{"formula": "AlF3Nb", "sg": "Pm-3m", "xc": "r²SCAN-L", "DOS within ~0.2 eV of E_F [states/eV per atom]": 1.355}
{"formula": "GeIr", "sg": "C2/m", "xc": "DFT (PBEsol)", "theoretical density [g/cc]": 13.84, "mean nearest-neighbour distance [Å]": 2.499, "unit cell dimension a [Å]": 12.38, "lattice parameter b [Å]": 3.810, "cell length c [Å]": 5.440, "angle between the a and c axes of the conventional cell [deg]": 97.95}
{"formula": "TiNbO4", "sg": "I-4m2", "case": "+4.5% shear strain between [100] and [001]", "xc": "SCAN", "magnetic moment per atom [μ_B/atom]": 0.13}
{"formula": "O4Pb2Zr", "sg": "I4/mmm", "xc": "SevenNet-l3i5 (machine-learned potential)", "E_form [eV per atom]": -1.95}
{"formula": "Ca2O8V3", "sg": "C2/m", "case": "+1.5% equibiaxial strain in (001), other strain components zero", "xc": "DFT (PBEsol)", "DOS within ~0.4 eV of E_F [states/eV per atom]": 0.499, "spin polarization ratio near the Fermi energy [%]": 73.09, "highest spin moment of any atom [Bohr magnetons]": 0.837, "elastic strain energy [meV per atom]": 6.041, "avg. in-plane stress (+ = tension) [GPa]": 3.598}
{"formula": "CaPt4Ag", "sg": "F-43m", "xc": "PET-OMat-S (machine-learned potential)", "bulk modulus B_0 [GPa]": 142}
{"formula": "Pd2Cu3In2", "sg": "C2/m", "case": "on the lattice of Pd2Au3In2", "xc": "r2SCAN meta-GGA", "DOS within ~0.2 eV of E_F [states/eV per atom]": 0.314}
{"formula": "Se10Ti4Zr", "sg": "P-3m1", "case": "at 2 GPa", "xc": "HISS", "remark": "doubtful", "calculated bandgap energy [eV]": 0.29}
{"formula": "Cu4HfZn", "sg": "F-43m", "xc": "MS-PBEl", "remark": "doubtful: it includes the strain energy of another functional's geometry", "E_form [eV per atom]": -0.19}
{"formula": "Y2ScAlN4", "sg": "I-4m2", "xc": "DFT (PBEsol)", "E_onset (α = 10 μm⁻¹) [eV]": 1.391, "R(589 nm) [%]": 29.10, "589 nm refractive index": 3.140, "Im(ñ) at 589 nm": 0.760, "193 nm refractive index": 2.444, "Im(ñ) at 193 nm": 1.351}
{"formula": "C4H12CuN2O4", "sg": "P21/c", "case": "at 0.5 GPa", "xc": "PBEsol+D3(BJ)", "hole effective mass (harmonic mean over directions) [m₀]": 5.003, "highest spin moment of any atom [Bohr magnetons]": 0.555}
{"formula": "CaO4Zn3", "sg": "Cm", "case": "P1 configuration, 46% heteroatomic pairs", "xc": "vdW-DF", "remark": "doubtful: a label or description may not fit the structure that was computed", "calculated bandgap energy [eV]": 1.66}